DFT results

compound & symmetry & measured & theory & result \\
\hline
γ-B & - & - & r²SCAN+rVV10 & net moment 0.00 μB per atom \\
AlN & F-43m & band gap = 5.34 eV (zinc blende, indirect) & evGW0 & calculated band gap 5.51 eV \\